Computed values

Task: estimate the r²SCAN+U result for Ba3FeNb2O9 (C2/m).
Answer: max. atomic-sphere spin moment ms 3.51 μ_B

Task: estimate the r2SCAN result for Y3Pd7Ag2 (R-3m).
Answer: principal EFG component Vzz at the Ag site -10.6 ×10²¹ V/m² and asymmetry parameter of the electric field gradient at Ag 0.00

Q: What does r²SCAN+rVV10 give for Ba2AuTe3 (Cmcm)?
A: The shortest Au–Te bond length is 2.74 angstrom and the shortest Ba–Te bond length is 3.42 angstrom.

Task: estimate the r2SCAN result for SmMn6Sn6 (P6/mmm).
Answer: principal EFG component Vzz at the Mn site -2.19 ×10²¹ V/m², asymmetry parameter of the electric field gradient at Mn 0.02, abs(CQ) for Mn 17.5 MHz and highest NQR transition frequency for Mn 5.25 MHz

Task: estimate the HSE06 result for C13H12F3N5 (P-1).
Answer: calculated Eg (direct) 3.52 eV and bandgap calculated with spin–orbit coupling (SOC) 3.53 eV

Q: What does r²SCAN+U shifted to the HSE06 gap give for Li2MnCl4 (Imma)?
A: The static refractive index n(0) is 1.71, the clamped-ion dielectric permittivity ε(∞) is 2.94, the RI at 589 nm is 1.74, the birefringence in the long-wavelength limit is 0.015, the birefringence (λ = 589 nm) is 0.016 and the Abbe's number is 46.

Task: estimate the r²SCAN+rVV10 result for KAgCu2Te2 (C2/m).
Answer: 5s orbital population per Te atom (occupied states) 1.8, VBM-referenced center of mass of the occupied Te 5s partial DOS -11.90 eV, 5p orbital population per Te atom (occupied states) 4.9 and VBM-referenced center of mass of the occupied Te 5p partial DOS -3.35 eV

Q: What does r2SCAN give for CaAu3 (P63/mmc)?
A: The reflectivity for light of wavelength 450 nm is 50 %, the reflectivity for light of wavelength 550 nm is 70 %, the reflectivity for light of wavelength 633 nm is 75 % and the reflectivity for light of wavelength 650 nm is 75 %.